Q: What does r2SCAN+rVV10 give for trigonal CdSc2Se4 (P-3m1) (treated as non-magnetic)?
A: The formation enthalpy is -1.55 eV/atom.

Task: estimate the r2SCAN meta-GGA result for rhombohedral Co3Mn3Sb2 (R-3m).
Answer: formation enthalpy -0.15 eV/atom

Task: estimate the r2SCAN+U result for tetragonal Ni9O10 (P4/m).
Answer: formation enthalpy -1.10 eV/atom

Task: estimate the HSEsol result for SrHg2ZnO4 (I222).
Answer: formation enthalpy -1.23 eV/atom